Computed values

crystal; case; method; remark; result
gaseous ReI4; -; ωB97M-V//PBE0-D3(BJ); a ground state's spin is unsure; ground-state spin multiplicity (2S+1) 4
H-adsorbed Al(111) (θ = 10.9 H/nm², initially adsorbate-free surface); removal of one surface atom as AlH(g), 0.83 nm² surface cell; RPBE//r2SCAN+rVV10; "not checked against measurements; a rebuilt layer, which a real surface needn't reach; an upper bound"; ΔE_rem (minimum over sites found, any ligands supplied by the surface) 3.01 eV
gaseous Ni(CO)(PH3)⁺; doublet, cation of: carbonyl(phosphine)nickel; ωB97X-D3(BJ); -; "E_ZPE 0.967 eV; min. harmonic vib. freq. 72 cm⁻¹; highest harmonic vibrational frequency 2549 cm⁻¹"
the aqueous equilibrium [Ru(OH)(H2O)5]⁺ ⇌ [Ru(OH)2(H2O)4] + H⁺; -; DLPNO-CCSD(T)/CBS//B3LYP-D4 plus ωB97M-V/SMD solvation with no outer waters and a literature proton hydration energy; "the same calculation in ωB97M-V/SMD missed its lab check; the method's mean absolute error on like measurements is 4.4 log units"; pK_a at 25 °C 15.3
α-cristobalite SiO2(101) with 4.9 single silanols per nm²; "C atom (in C2H6InO3; bonded to 2 H, O and In) of the adsorbed product of the step O-InMe2* + O3 → O-InMe(CH2-OOOH)* (earlier: InMe3 binds at O-H and loses Me as CH4), coverage 0.61 per nm²"; r2SCAN ΔSCF on r2SCAN+rVV10 geometries; "its lab check passed, but had no case like this; the product may have lower forms"; C 1s binding energy (referenced to the vacuum level of the adsorbate-free surface, calibrated to one measured line) 290.78 eV
anatase TiO2 with 1 Sc for Ti and 1 interstitial H in 16 formula units; lowest arrangement found, stress-free, space group Pm, the ideal anatase cell's axes a ≤ b; PBEsol on r2SCAN+rVV10 geometries; not checked against measurements; "average Born effective charge of O along the a axis -3.21 e; average Born dynamical charge of O along b -3.09 e; average Born effective charge of O along the c axis -2.77 e; average Born effective charge of H along the a axis 0.67 e; average Born dynamical charge of H along b 0.53 e; average Born effective charge of H along the c axis 0.41 e"
bare Ru(0001); "MoCl5 adsorbed on a full inhibitor layer of ethanol (bound by EtOH → C2H5O* + ½ H2; 5.7 per nm²), less one molecule per cell,, 1.57 nm² cell"; r2SCAN+rVV10; "not checked against measurements; the inhibitors move aside, over an unknown barrier"; adsorption energy for molecular (undissociated) adsorption, negative if favourable -4.93 eV
initially uncovered monoclinic-phase ZrO₂ (1̄11) facet following adsorption of 5.3 HBr per square nanometre; 1.33 nm² surface cell; r2SCAN+rVV10; "a rebuilt layer, which a real surface needn't reach; from a provisional projection"; "average ICOHP of the H-O bonds for added H coordinated to 1 O -8.84 eV; mean ICOBI per H–O bond, added H with 1 O neighbours 0.72"